r²SCAN predicts that interstitial O near the a-HfO$_2$/a-InGaZnO$_4$ interface (0.0 Å into the amorphous HfO2 from interface 1, bonded to 2 O at charge +2, bonded to 1 Ga + 1 Hf + 1 Zn at charge -2, Fermi level at the VBM of amorphous InGaZnO4, against O2 molecules) (remark: one site in one model; its depth differs with its charge; not checked against measurements) has a formation energy (charge +2) of 0.16 eV.
HSE06 gives an O-vacancy defect close to the Al$_2$O$_3$-on-GaAs(001) interface (GaAs termination: As) (5.9 Å into the amorphous Al2O3 from interface 1, the upper As-terminated (001) face of GaAs against Al2O3, at a site bonded to 3 Al, Fermi level at the VBM of GaAs, against O2 molecules) (remark: one site in one model; not checked against measurements) a formation energy (charge 0) of 6.27 eV.